DFT results

Zr2Bi (I4/mmm); r2SCAN+rVV10; flat-surface solar absorptance: 46 %; plasmonic quality factor −ε1/ε2 at 532 nm: 0.00; reflectance at 532 nm: 45 %; T_vis (daylight, 10 nm thick film): 32 %
cubic InPd2Ca (Fm-3m); r2SCAN, from the optical spectrum; Drude plasma frequency: 6.93 eV
cubic WKO3 (Pm-3m); DFT (r2SCAN); volume: 12.1 A^3/atom
orthorhombic BeNiYSi (Cmcm), wavelength: 633, thickness: 10; DFT (PBEsol); metric chroma (C*): 5; flat-surface solar absorptance: 45 %; VLT of a 10 nm film: 25 %; energy width of the hyperbolic regime: 0.00 eV
rhombohedral La2SiCl2 (R-3m); r2SCAN+D4; volume: 31.1 A^3/atom
Ca3SnO (P63/mmc), temperature: 300; PET-OMat, anharmonic (SCPH), on a structure that the potential relaxed and DFT didn't; lowest static phonon frequency in the supercell at 300 K (SCPH, machine-learned potential): 33 1/cm; static frequency of the softest cell-doubling mode at 300 K (SCPH, machine-learned potential): 42 1/cm; anharmonicity measure σ including zero-point motion at 300 K from SCPH with a machine-learned potential: 0.24; SCPH phonon free energy at 300 K using a machine learning interatomic potential: -16.6 meV/atom; temperature above which the structure is dynamically stable by SCPH with a machine-learning interatomic potential: 0.0 K
tetragonal WBeSr2N4 (I-4); DFT (r2SCAN); volume: 14.3 A^3/atom
Ca2HoSbO6 (Pc); DFT (r2SCAN) (remark: 4f moments left out); net magnetic moment μ: 0.00 μB per atom
orthorhombic MgTb2BaO5 (Pnma); DFT (r2SCAN) (remark: 4f moments left out); net magnetic moment μ: 0.00 μB per atom
monoclinic AlC2O3 (C2/m); r2SCAN+rVV10 (remark: without LO-TO splitting); highest phonon wavenumber at q = 0 (without LO–TO splitting): 1833 1/cm
rhombohedral TiBH (R-3m); DFT (r2SCAN); heat of formation: -0.82 eV/atom
trigonal Ga6S7 (P3m1); DFT (r2SCAN); net magnetic moment μ: 0.00 μB per atom
SrCd2Br3Cl3 (P31m); r2SCAN+D3; ρ: 4.17 g/cc; signed distance to the hull of all other phases (positive above): 52 meV/atom
triclinic LuBaNaF6 (P1); DFT (r2SCAN); heat of formation: -3.91 eV/atom
rhombohedral ThNF (R-3m); DFT (r2SCAN); electronic contribution to the dielectric constant: 4.93
monoclinic TiNa2O3 (C2/c), gap: G0W0; the Bethe-Salpeter equation (on r2SCAN's bands); lowest singlet exciton binding energy from the Bethe–Salpeter equation: 2.065 eV; splitting between the lowest singlet and the lowest bright exciton: 170 meV; energy of the first non-dark singlet exciton relative to the lowest singlet: 34 meV; total oscillator strength per unit volume of the lowest-energy bright exciton: 0.46 per nm³; oscillator strength of the first bright exciton along its strongest polarization direction: 1.4 per nm³; exciton singlet–triplet splitting: 76.5 meV
tetragonal Bi4Sr3LiI2 (I4/mmm); rev-vdW-DF2; heat of formation: -0.95 eV/atom
monoclinic VLi2O2N (C2/m); the Bethe-Salpeter equation (on r2SCAN's bands); lowest singlet exciton binding energy from the Bethe–Salpeter equation: 0.900 eV; splitting between the lowest singlet and the lowest bright exciton: 85 meV; total oscillator strength per unit volume of the lowest-energy bright exciton: 3.42 per nm³; exciton singlet–triplet splitting: 78.1 meV
tetragonal NaSi2BO6 (I41/a); DFT (r2SCAN); electronic contribution to the dielectric constant: 2.39; lowest optical phonon frequency: 52 1/cm; top of the phonon spectrum at Γ with the LO–TO correction applied: 1202 1/cm; width of the negative-permittivity region between 770 and 1250 cm⁻¹: 119 1/cm
orthorhombic SrAg2SiSe4 (I222); r2SCAN+rVV10; volume: 24.6 A^3/atom
tetragonal InPd2Th2 (P4/mbm); r2SCAN, from the optical spectrum; Drude plasma frequency: 3.57 eV
rhombohedral ZnTl4Cl6 (R-3c); DFT (r2SCAN); calculated band gap: 3.64 eV
CaCu2Si2 (I4/mmm); DFT (r2SCAN); heat of formation: -0.43 eV/atom
BaCaNb4O8 (P-1), temperature: 300; Boltzmann equation in r2SCAN; average lattice thermal conductivity at 300 K from the Boltzmann transport equation with r2SCAN: 13.77 W m-1 K-1; minimum over directions of the r2SCAN lattice thermal conductivity (LTC) at 300 K: 3.54 W m-1 K-1; κL,max/κL,min (r2SCAN, 300 K): 5.4; mean phonon Γ/ω (r2SCAN, 300 K): 0.6 %; proportion of κL due to wave-like phonon tunnelling at 300 K (Boltzmann equation, r2SCAN): 2 %
Ho3ScAs4 (Pm-3m); DFT (PBEsol); full-QHA αV/3 at 300 K (PBEsol): 10.9 10⁻⁶/K; PBEsol thermal expansion mode cancellation ratio −α_neg/α_pos at 300 K: 0.0 %
SrSn2Se3 (P-3m1); hybrid DFT (HSE06); calculated smallest valence-to-conduction band separation at the same k-point: 0.79 eV
CaCd2Ge2 (I4/mmm); DFT (r2SCAN); ρ: 5.95 g/cc; signed distance to the hull of all other phases (positive above): 64 meV/atom; cohesive energy: 2.68 eV/atom; DOS(EF): 0.38 per eV per atom
cubic Sn2Cs2S3 (I213); hybrid DFT (HSE06); calculated band gap: 1.63 eV
rhombohedral IrLi3As6 (R-3c); r2SCAN+D4; calculated band gap: 0.00 eV
trigonal SrNaSbF6 (P3); DFT (r2SCAN); calculated smallest valence-to-conduction band separation at the same k-point: 5.41 eV
monoclinic Co9Y2Li3O18 (C2/m); DFT (r2SCAN); heat of formation: -1.88 eV/atom
triclinic Zr6Cs12AsF33 (P1); DFT (r2SCAN); volume: 20.9 A^3/atom